First-principles data

Formula	Case	Functional	Remark	Highest occupied level relative to that of the polar Pca2_1 phase, aligned at the anions [eV]	CBM relative to the polar Pca21 phase's CBM, anion-aligned [eV]
Lu/Nb co-doped tetragonal HfO2 (P42/nmc) with 3.12% Lu and 3.12% Nb on the cation sites	fully relaxed, single Hf30LuNbO64 SQS	HSE06 on r2SCAN+rVV10 geometries	not checked against measurements	-0.15	0.17
monoclinic ZrO2, space group P21/c, doped with ytterbium (6.25% of cation sites) and containing 1.56% compensating oxygen vacancies	fully relaxed, single Zr30Yb2O63 SQS	HSE06 on r2SCAN+rVV10 geometries	not checked against measurements; 4f levels left out	-0.01	0.16
antipolar Pbca Hf0.5Zr0.5O2 co-doped with 12.5% Al and 6.25% Ce on the cation sublattice and charge-compensated by 3.12% vacancies on the O sublattice	fully relaxed, single Hf13Zr13Al4Ce2O62 SQS	HSE06 on r2SCAN+rVV10 geometries	not checked against measurements	-0.01	0.03
Sn-doped m-HfO2 (space group P21/c), 3.12 cat.% Sn, with uncompensated O vacancies at 3.12% of O sites	fully relaxed, single Hf31SnO62 SQS	HSE06 on r2SCAN+rVV10 geometries	not checked against measurements	-0.21	-0.08
antipolar o-HfO2 (Pbca) with 6.25% Gd cation substitution compensated by 1.56% vacancies on the O sublattice	fully relaxed, single Hf30Gd2O63 SQS	HSE06 on r2SCAN+rVV10 geometries	not checked against measurements; 4f levels left out	-0.12	0.54
tetragonal (P42/nmc) Hf0.5Zr0.5O2 with Ca on 6.25% of the cation sites and W on 6.25% of the cation sites	stress-free, one quasi-random Hf14Zr14Ca2W2O64 cell	HSE06 on r2SCAN+rVV10 geometries	not checked against measurements; the tetragonal cell is distorted, and is tetragonal only on average	-0.09	0.22
monoclinic (P21/c) ZrO2 with Sn on 6.25% of the cation sites and uncompensated vacancies on 3.12% of the O sites	stress-free, one quasi-random Zr30Sn2O62 cell	HSE06 on r2SCAN+rVV10 geometries	not checked against measurements	0.11	0.16
Zr-doped m-HfO2 (P21/c, 75% of cation sites) with layer-by-layer dopant filling of adjacent cation planes normal to the polar phase's c axis	Zr24Hf8O64 supercell, cell shape and volume relaxed to zero stress	HSE06 on r2SCAN+rVV10 geometries	not checked against measurements	0.01	-0.27
antipolar orthorhombic (Pbca) HfO2 with In on 18.8% of the cation sites and compensating vacancies on 4.69% of the O sites	stress-free, one quasi-random Hf26In6O61 cell	HSE06 on r2SCAN+rVV10 geometries	not checked against measurements	-0.06	-0.03
Hf0.5Zr0.5O2 in the antipolar Pbca structure, dual-substituted on the cation sublattice with 12.5% La and 12.5% Nb	fully relaxed, single Hf12Zr12La4Nb4O64 SQS	HSE06 on r2SCAN+rVV10 geometries	not checked against measurements	0.13	-0.23
Ca/Mo co-doped tetragonal HfO2 (P42/nmc) with 6.25% Ca and 6.25% Mo on the cation sites	fully relaxed, single Hf28Ca2Mo2O64 SQS	HSE06 on r2SCAN+rVV10 geometries	not checked against measurements; the tetragonal cell is distorted, and is tetragonal only on average	-0.07	0.31
m-phase ZrO2 (P21/c) with a cerium content of 9.38% of all cations	fully relaxed, single Zr29Ce3O64 SQS	HSE06 on r2SCAN+rVV10 geometries	not checked against measurements	-0.03	0.10
antipolar o-ZrO2 (Pbca) with 6.25% Cd cation substitution compensated by 3.12% vacancies on the O sublattice	fully relaxed, single Zr30Cd2O62 SQS	HSE06 on r2SCAN+rVV10 geometries	not checked against measurements	-0.15	-0.03
antipolar orthorhombic (Pbca) ZrO2 with Al on 6.25% of the cation sites, Gd on 6.25% of the cation sites and compensating vacancies on 3.12% of the O sites	stress-free, one quasi-random Zr28Al2Gd2O62 cell	HSE06 on r2SCAN+rVV10 geometries	not checked against measurements; a more distorted form of the stress-free polar phase is lower; 4f levels left out	-0.08	0.36
monoclinic (P21/c) ZrO2 with La on 12.5% and Ge on 6.25% of cation sites and compensating vacancies on 3.12% of O sites	fully relaxed, single Zr26La4Ge2O62 SQS	HSE06 on r2SCAN+rVV10 geometries	not checked against measurements; the polar phase is strongly distorted; a more distorted form of the stress-free polar phase is lower	0.06	0.10
P21/c ZrO2 with N substituting on 6.25% of anion sites, charge-balanced by O vacancies at 3.12% site concentration	Zr32O58N4 supercell, cell shape and volume relaxed to zero stress	HSE06 on r2SCAN+rVV10 geometries	not checked against measurements; the polar phase is strongly distorted; a more distorted form of the stress-free polar phase is lower	-0.02	-0.10
tetragonal (P42/nmc) ZrO2 with In on 3.12% of the cation sites and Ta on 3.12% of the cation sites	stress-free, one quasi-random Zr30InTaO64 cell	HSE06 on r2SCAN+rVV10 geometries	not checked against measurements	-0.17	0.14
Y/Ta co-doped tetragonal HfO2 (P42/nmc) with 12.5% Y and 12.5% Ta on the cation sites	fully relaxed, single Hf24Y4Ta4O64 SQS	HSE06 on r2SCAN+rVV10 geometries	not checked against measurements	-0.07	0.11
antipolar o-ZrO2 (Pbca) with 12.5% Dy cation substitution compensated by 3.12% vacancies on the O sublattice	fully relaxed, single Zr28Dy4O62 SQS	HSE06 on r2SCAN+rVV10 geometries	not checked against measurements; a more distorted form of the stress-free polar phase is lower; 4f levels left out	-0.07	0.18
monoclinic (P21/c) HfO2 with Y on 12.5% and Ge on 6.25% of cation sites and compensating vacancies on 3.12% of O sites	fully relaxed, single Hf26Y4Ge2O62 SQS	HSE06 on r2SCAN+rVV10 geometries	not checked against measurements	0.12	0.05
monoclinic (P21/c) HfO2 with La on 3.12% and Sc on 3.12% of cation sites and compensating vacancies on 1.56% of O sites	fully relaxed, single Hf30LaScO63 SQS	HSE06 on r2SCAN+rVV10 geometries	not checked against measurements	0.05	0.07
antipolar o-Hf0.5Zr0.5O2 (Pbca) with 18.8% Yb cation substitution compensated by 4.69% vacancies on the O sublattice	fully relaxed, single Hf13Zr13Yb6O61 SQS	HSE06 on r2SCAN+rVV10 geometries	not checked against measurements; the polar phase is strongly distorted; a more distorted form of the stress-free antipolar phase is lower; 4f levels left out	-0.01	0.41
antipolar Pbca HfO2 co-doped with 6.25% La and 6.25% Y on the cation sublattice and charge-compensated by 3.12% vacancies on the O sublattice	fully relaxed, single Hf28La2Y2O62 SQS	HSE06 on r2SCAN+rVV10 geometries	not checked against measurements	-0.16	0.05
tetragonal (P42/nmc) HfO2 with Si on 9.38% of the cation sites	stress-free, one quasi-random Hf29Si3O64 cell	HSE06 on r2SCAN+rVV10 geometries	not checked against measurements; the polar phase is strongly distorted; the tetragonal cell is distorted, and is tetragonal only on average	-0.08	-0.08
HfO2 in the antipolar Pbca structure, dual-substituted on the cation sublattice with 3.12% In and 3.12% Nb	fully relaxed, single Hf30InNbO64 SQS	HSE06 on r2SCAN+rVV10 geometries	not checked against measurements	-0.12	-0.03
iron-doped tetragonal ZrO2 (space group P42/nmc) with Fe on 12.5% of its cation sites and compensating vacancies on 3.12% of its O sites	fully relaxed, single Zr28Fe4O62 SQS	HSE06 on r2SCAN+rVV10 geometries	not checked against measurements; the tetragonal cell is distorted, and is tetragonal only on average	0.00	0.06
tetragonal (P42/nmc) ZrO2 doped with 12.5 cation% Ce clustered on neighboring cation sites	Zr28Ce4O64 supercell, cell shape and volume relaxed to zero stress	HSE06 on r2SCAN+rVV10 geometries	not checked against measurements	-0.16	0.10
monoclinic HfO2, space group P21/c, doped with cadmium (3.12% of cation sites) and containing 1.56% compensating oxygen vacancies	fully relaxed, single Hf31CdO63 SQS	HSE06 on r2SCAN+rVV10 geometries	not checked against measurements	-0.08	0.36
Ce-doped tetragonal Hf0.5Zr0.5O2 (P42/nmc) with 12.5% of the cation sites substituted	fully relaxed, single Hf14Zr14Ce4O64 SQS	HSE06 on r2SCAN+rVV10 geometries	not checked against measurements	-0.16	0.07
monoclinic ZrO2, space group P21/c, doped with cobalt (9.38% of cation sites) and containing 4.69% compensating oxygen vacancies	fully relaxed, single Zr29Co3O61 SQS	HSE06 on r2SCAN+rVV10 geometries	not checked against measurements	-0.04	-0.07
t-ZrO2 (space group P42/nmc) with 6.25% Si placed in adjacent cation planes in turn, the planes perpendicular to c of the polar phase	Zr30Si2O64 supercell, cell shape and volume relaxed to zero stress	HSE06 on r2SCAN+rVV10 geometries	not checked against measurements	-0.44	0.13
antipolar orthorhombic (Pbca) HfO2 with La on 3.12% of the cation sites and Ta on 3.12% of the cation sites	stress-free, one quasi-random Hf30LaTaO64 cell	HSE06 on r2SCAN+rVV10 geometries	not checked against measurements	-0.04	-0.03